Within r2SCAN+rVV10, a Mo atom (bonded to 6 C) of intact adsorbed Mo(CO)6 on (1̄11)-oriented monoclinic HfO₂ with a hydroxylated surface holding 2.3 terminal OH, 2.3 bridged OH and 2.3 H₂O per square nanometre (adsorbed at a surface density of 0.76 × 10¹⁴ per cm²) is found to have a shortest bond length Mo-C of 2.03 Å, a longest bond length Mo-C of 2.06 Å and a height above the adsorbate-free surface's top heavy atom of 3.1 Å.